Compound  Space group  Method  Remark  Result
La2AcS3  Immm  r2SCAN+rVV10  -  Fermi-level DOS including spin-orbit effects 0.56 per eV per atom
Sc3Mn2Co7  R-3m  r2SCAN meta-GGA  -  incompressibility 136 GPa
NiCoV4O12  P1  r2SCAN+U  -  spin splitting between the valence band edges 0.38 eV; spin splitting between the conduction band edges 0.03 eV
ScAlCr2S6  R3  HSE06 hybrid DFT  -  calculated smallest direct band-gap energy Eg,dir 1.96 eV
SrRh2GaSi  P4/nmm  r2SCAN meta-GGA  -  mean Bader effective charge QB of Sr 1.38 e; mean Bader effective charge QB of Rh -1.04 e; mean Bader effective charge QB of Ga 0.25 e; mean Bader effective charge QB of Si 0.44 e
Ca2Ag2Zn  P4/mbm  r2SCAN meta-GGA  -  colour parameter L* 89; a* (CIELAB colour) -1; b* 2; CIELAB chroma 3
Y3SbS  Cmcm  r2SCAN+rVV10  -  distance between the nearest yttrium and sulfur atoms 2.63 angstrom; distance between the nearest yttrium and antimony atoms 3.08 angstrom
LaNi9Si4  I4/mcm  r2SCAN meta-GGA  -  La 5d orbital occupancy per atom 2.4; occupied La 5d band center relative to the Fermi level -3.16 eV; La 4f orbital occupancy per atom 0.2; occupied La 4f band center relative to the Fermi level -2.17 eV; Ni 3d orbital occupancy per atom 8.9; occupied Ni 3d band center relative to the Fermi level -2.23 eV
K2LiMnO4  C2/m  r2SCAN+U  -  local magnetic moment on Mn 1.55 Bohr magnetons
Rb2K4Zn2O5  C2/m  r2SCAN meta-GGA  -  calculated band-gap energy 1.98 eV
Ta4C2AsP  P-6m2  r2SCAN meta-GGA  -  calculated band-gap energy 0.00 eV
Rb2CuVCl6  P-3m1  r2SCAN+U+rVV10  -  V/N 24.3 A^3/atom
BaCaGaGeN  P21/m  r2SCAN meta-GGA  -  mean Bader effective charge QB of Ba 1.30 e; mean Bader effective charge QB of Ca 1.45 e; mean Bader effective charge QB of Ga 0.33 e; mean Bader effective charge QB of Ge -1.31 e; mean Bader effective charge QB of N -1.77 e
LiIn2VCl6  R-3m  r2SCAN+U  -  E_form -1.39 eV atom⁻¹
K2Ag2ThS4  C2/m  HSE06 hybrid DFT  -  calculated smallest direct band-gap energy Eg,dir 2.34 eV; calculated band gap with SOC 2.33 eV; calculated minimum direct band gap with spin-orbit coupling 2.33 eV
K2Hg2(SO3)Cl4  P21/m  r2SCAN meta-GGA  -  linear pressure coefficient of Eg -44.5 meV/GPa; calculated hydrostatic deformation potential of the gap (dE_g/dlnV) 0.97 eV; calculated rate of change of the minimum vertical gap with the natural logarithm of volume 0.77 eV; hydrostatic bulk modulus 21.9 GPa
LaAu2Ge2  P4/nmm  r2SCAN meta-GGA  -  DOS(EF) 0.30 per eV per atom
Cs5AgF6  C2/m  r2SCAN meta-GGA  -  mean Bader effective charge QB of Cs 0.89 e; mean Bader effective charge QB of Ag 0.70 e; mean Bader effective charge QB of F -0.86 e
Hf4PdZn  Cmmm  r2SCAN meta-GGA  metallic, and in good metals electrons carry most of the heat  bulk-to-shear modulus ratio 2.28; vl 4.05 km s⁻¹; shear-wave speed cs 2.13 km s⁻¹; Debye sound velocity vD 2.38 km s⁻¹; θ_Debye 264 K; amorphous limit of the lattice thermal conductivity 0.64 W/m·K
ZnHfN2  I41/amd  r2SCAN meta-GGA  -  density of states effective mass for electrons 0.57 m0; effective density of states at the conduction band edge at 300 K 1.1e+19 cm⁻³; spacing of the two lowest CBs 0.01 eV; effective mass of a hole (m*h) 0.60 m0; m*_DOS,h 1.7 m0; Nv at 300 K 5.7e+19 cm⁻³
GaRhO3  R-3  r2SCAN meta-GGA  -  mean Bader effective charge QB of Ga 1.98 e; mean Bader effective charge QB of Rh 1.38 e; mean Bader effective charge QB of O -1.12 e
Tl2UCl4F2  C2/m  HSE06 hybrid DFT  -  calculated smallest direct band-gap energy Eg,dir 3.64 eV
BaSrDyNbO6  P-1  r2SCAN shifted to the HSE06 gap  4f levels left out  photon energy at which the direct absorption coefficient reaches 1 μm⁻¹ 4.87 eV; calculated offset of the absorption onset above the band gap 0.16 eV; photon energy at which the direct absorption coefficient reaches 10 μm⁻¹ 5.04 eV; linear absorption coefficient (direct transitions, 589 nm) 0.00 per μm; limiting efficiency of a 0.5-micrometre-thick solar cell based on the direct absorption spectrum 0.0 %
CH6N2  P21/c  r2SCAN+rVV10  -  average electron effective mass 1.20 m0